Simulation summary

formation of 2 OH* from H2O* and O* on the Mo(321) facet; r2SCAN+rVV10//rev-vdW-DF2 (remark: the same calculation in rev-vdW-DF2 missed its lab check; no saddle, as the path falls straight to the products; the top lies below the separated reactants or products); energy of the proposed path's top above the separately adsorbed reactants -0.05 eV
NH3* + I* -> NH2* + HI* on Ir (111); RPBE//rev-vdW-DF2 (remark: no saddle, and the path may rise further); energy of the proposed path's top above the separately adsorbed reactants 2.66 eV
Zn(C2H5)* + RhCl(CO)2* → Zn(C2H5)Cl* + Rh(CO)2* on Rh(111); rev-vdW-DF2 (remark: this method missed its lab check; no saddle was found on the path; a reactant or product has no intact minimum); energy of the proposed path's top above the separately adsorbed reactants 0.15 eV
reaction step ScBr3* + Al(CH3CH(CH2)CH3)2* → ScBr2* + Al(CH3CH(CH2)CH3)2Br* on Al3Sc(111) with both Al and Sc in the terminating layer; RPBE//rev-vdW-DF2 (remark: no saddle was found on the path); energy of the proposed path's top above the separately adsorbed reactants 1.03 eV
the reaction Al(CH3)3* + RuCl2(CO)3* → Al(CH3)3Cl* + RuCl(CO)3* on Al-terminated RuAl(100); r2SCAN+rVV10//rev-vdW-DF2 (remark: the same calculation in rev-vdW-DF2 missed its lab check; no saddle, as the path falls straight to the products; the top lies below the separated reactants or products); energy of the proposed path's top above the separately adsorbed reactants -0.03 eV